According to ωB97X-D3(BJ), the saddle point for the gas-phase AlH(CH₃)₂ + HBr → AlH(CH₃)Br + CH₄ protonolysis reaction (on the singlet potential energy surface) has a length of the forming H–C bond of 1.72 angstrom and a Mayer bond order of the forming H-C bond of 0.18.
At the ωB97X-D3(BJ) level, the saddle point for the gas-phase Pt(CH₃)₂(CO)₂ + HI → Pt(CH₃)I(CO)₂ + CH₄ protonolysis reaction (on the singlet potential energy surface) shows a length of the forming H–C bond of 1.46 angstrom and a Mayer bond order of the forming H-C bond of 0.29.